Calculated properties

ωB97X-D3(BJ) run on oxidative-addition channel of the gas-phase Rh(acac)(CO) + H2S reaction leading to RhH(acac)(SH)(CO), acac: acetylacetonate finished: separation in the product of the sulfur and hydrogen atoms whose bond was cleaved = 2.73 Å, Mayer bond order between the formerly bonded S and H atoms in the product = 0.04, Rh-S distance in the product (new bond) = 2.27 Å, MBO of the newly formed Rh–S bond in the product = 1.09, Rh-H distance in the product (new bond) = 1.49 Å, MBO of the newly formed Rh–H bond in the product = 0.95